DFT results

Task: estimate the MPB, on r2SCAN with the gap of HSE06 result for Ga2SiS (I-42d, tetragonal).
Answer: minimum pitch between two waveguides at 1550 nm 1125 nm

Q: What does MPB, on r2SCAN with the gap of HSE06 give for YAlSe3 (Pnma)?
A: The minimum pitch between two waveguides at 1550 nm is 1195 nm.

Task: estimate the MPB, on r2SCAN with the gap of HSE06 result for BeK4P2 (R-3m, rhombohedral).
Answer: minimum pitch between two waveguides at 1550 nm 1931 nm

Task: estimate the MPB, on r2SCAN with the gap of HSE06 result for Ga3AlP4 (I-42m).
Answer: minimum pitch between two waveguides at 1550 nm 1261 nm

Q: What does MPB, on r2SCAN with the gap of HSE06 give for Ag8GeS6 (Pna21)?
A: The minimum pitch between two waveguides at 1550 nm is 1369 nm.

Q: What does MPB, on r2SCAN+rVV10 with the gap of HSE06 give for InMgAgSe3 (Cm, monoclinic)?
A: The minimum pitch between two waveguides at 1550 nm is 1603 nm.

Q: What does MPB, on r2SCAN with the gap of HSE06 give for VLi3O4 (Pmn2_1, orthorhombic)?
A: The minimum pitch between two waveguides at 1550 nm is 3054 nm.

Task: estimate the MPB, on r2SCAN+rVV10 with the gap of HSE06 result for GaYTe2 (P2_1/m, monoclinic).
Answer: minimum pitch between two waveguides at 1550 nm 796 nm

Q: What does MPB, on r2SCAN+rVV10 with the gap of HSE06 give for wurtzite ZnSe (P6_3mc, hexagonal)?
A: The minimum pitch between two waveguides at 1550 nm is 1656 nm.

Q: What does MPB, on r2SCAN+U with the gap of HSE06 give for clinopyroxene MgGeO3 (gap: HSE06, wavelength: 1550, height: 310)?
A: The minimum pitch between two waveguides at 1550 nm is 3618 nm.

Task: estimate the MPB, on r2SCAN with the gap of HSE06 result for SnAu8S6 (Pna2_1, orthorhombic).
Answer: minimum pitch between two waveguides at 1550 nm 1369 nm

Q: What does MPB, on r2SCAN with the gap of HSE06 give for Sr3N2 (Ia-3, cubic)?
A: The minimum pitch between two waveguides at 1550 nm is 1711 nm.

Task: estimate the MPB, on r2SCAN with the gap of HSE06 result for Al2Zn3S6 (Cm, monoclinic).
Answer: minimum pitch between two waveguides at 1550 nm 2005 nm

Task: estimate the MPB, on r2SCAN with the gap of HSE06 result for chalcopyrite InGaP2 (I-42d).
Answer: minimum pitch between two waveguides at 1550 nm 1189 nm

Task: estimate the MPB, on r2SCAN+rVV10 with the gap of HSE06 result for ordered GaTe0.75S0.25 (P6_3mc, hexagonal).
Answer: minimum pitch between two waveguides at 1550 nm 1218 nm

Q: What does MPB, on r2SCAN+rVV10 with the gap of HSE06 give for HgAgSBr (Pmma, orthorhombic)?
A: The minimum pitch between two waveguides at 1550 nm is 1786 nm.

Task: estimate the MPB, on r2SCAN with the gap of HSE06 result for HgCuAgSiSe4 (I-4, tetragonal).
Answer: minimum pitch between two waveguides at 1550 nm 1192 nm

Q: What does MPB, on r2SCAN+rVV10 with the gap of HSE06 give for AgGaTe2 (I-42d)?
A: The minimum pitch between two waveguides at 1550 nm is 1161 nm.

Q: What does MPB, on r2SCAN with the gap of HSE06 give for GaCuSiSe4 (I-4, tetragonal)?
A: The minimum pitch between two waveguides at 1550 nm is 1485 nm.

Task: estimate the MPB, on r2SCAN with the gap of HSE06 result for ordered ZnSe0.75S0.25 (P-43m, cubic).
Answer: minimum pitch between two waveguides at 1550 nm 1706 nm